Computed values

Formula, Space group, Functional, Remark, Result
GaAl3As3Sb, Pmm2, GGA-PBEsol, -, hole mass (harmonic mean over directions) 0.174 m_e; shear modulus (Hill average) 36.68 GPa; Young's modulus (Hill average) 92.82 GPa; Poisson's ratio (Hill average) 0.265; Vickers hardness (empirical estimate) 5.539 GPa
Cs2Sb2STe3, P1, AM05, -, hole mass (harmonic mean over directions) 1.539 m_e
ordered BaI0.5Cl1.5, Cm, rVV10, doubtful, hole mass (harmonic mean over directions) 1.561 m_e
K2ScH5, P4/mmm, r²SCAN, -, hole mass (harmonic mean over directions) 2.621 m_e
CaCdF2Cl2, P2/m, rVV10, doubtful, hole mass (harmonic mean over directions) 4.006 m_e
Sr2Ca4GeO8, I4/mmm, r²SCAN, -, hole mass (harmonic mean over directions) 1.133 m_e; highest zone-centre vibration of the computed cell 566.3 cm⁻¹; energy of mixing from Ca6GeO8 and Sr6GeO8 in the Fm-3m structure 38.26 meV/atom
BeCd3Te2Se2, Cmm2, PBEsol+D3(BJ), -, hole mass (harmonic mean over directions) 0.531 m_e; shear modulus (Hill average) 18.38 GPa; Young's modulus (Hill average) 49.67 GPa; highest zone-centre vibration of the computed cell 452.3 cm⁻¹; Poisson's ratio (Hill average) 0.351; longitudinal speed of sound in a polycrystal 3.693 km/s
TaIrSi, F-43m, GGA-PBEsol, doubtful, hole mass (harmonic mean over directions) 0.690 m_e